Computed values

| formula | case | theory | remark | relative energy E_rel (reference: P31c structure) [meV/atom] |
|---|---|---|---|---|
| β-Si3N4 | started as P63 | DFT (PBE) | doubtful: it includes the strain energy of another functional's geometry | -0.02 |